Computed values

SiO2(101) (α-cristobalite, 4.9 single silanols/nm²), band of the O-H stretch of weakly hydrogen-bonded OH bonded to Si (the higher in wavenumber of 2 such; one mode per cell) at the reacting site before the step Hf-O-H* + HfCl4 → Hf-O-HfCl3* + HCl (earlier: HfCl4 binds at O-H and loses Cl as HCl, then H2O replaces the grafted group's Cl with OH, releasing HCl (three times)), 1.6 nm² cell by DFT-PBEsol => average interatomic distance in the bonds that stretch 0.979 Å